First-principles data

trigonal Hf2Rh3Zr [P-3m1, No. 164]; DFT (r2SCAN); CIELAB lightness: 75; CIELAB a*: 5; CIELAB b*: 14; C* (CIELAB color): 15
triclinic AgLaO8S2 [P-1, No. 2]; DFT (r2SCAN); average net Bader charge per Ag atom: 0.81 e; average net Bader charge per La atom: 2.35 e; average net Bader charge per S atom: 4.07 e; average net Bader charge per O atom: -1.41 e
monoclinic Ba3Hf2MoO9 [C2/m, No. 12]; r²SCAN+U; average net Bader charge per Ba atom: 1.58 e; average net Bader charge per Hf atom: 2.67 e; average net Bader charge per Mo atom: 2.36 e; average net Bader charge per O atom: -1.38 e
orthorhombic antiperovskite Ba3OSi; r²SCAN+rVV10; Ba 5p orbital occupancy per atom: 5.9; normalized first moment of the occupied Ba 5p projected density of states about the VBM: -13.72 eV; Si 3p orbital occupancy per atom: 4.2; normalized first moment of the occupied Si 3p projected density of states about the VBM: -0.79 eV; O 2p orbital occupancy per atom: 5.3; normalized first moment of the occupied O 2p projected density of states about the VBM: -3.48 eV
orthorhombic BiMg6Sn5 [Immm, No. 71]; DFT (r2SCAN); plasma frequency ω_p: 8.42 eV; rms electron group velocity at E_F: 13.0 ×10⁵ m/s; ρ_0 × λ: 9.33 ×10⁻¹⁶ Ω m²; minimum plasma frequency: 6.72 eV; maximum plasma energy ħω_p: 9.41 eV; electrical resistivity times electron mean free path (ρ·λ) for transport along the best axis: 7.82 ×10⁻¹⁶ Ω m²
CaGeWO6 [P-31c]; DFT (r2SCAN); energy offset between the first and second valence bands: 0.00 eV
tetragonal Ag3PdSn4Sr2 [P-4m2, No. 115]; DFT (r2SCAN); 400–700 nm absorption cross section per volume of a sphere in water in the small-particle limit: 28 μm²/μm³; 700–1350 nm absorption cross section per volume of a sphere in water in the small-particle limit: 4.9 μm²/μm³
ZnSbI [Cmcm]; r²SCAN+rVV10; volume: 33.6 A^3/atom